Simulation summary

rhombohedral Ba7Nb2O12 (R32)
functional: r²SCAN
heat of formation: -3.04 eV per atom

monoclinic Ca7Mn16BeAs16 (Cm)
functional: r²SCAN
heat of formation: -0.81 eV per atom

tetragonal ZrVO (P4/nmm)
functional: r²SCAN
heat of formation: -1.88 eV per atom

monoclinic Na2MgSiO4 (Pc)
functional: HSE
magnetic moment: 0.00 μB per atom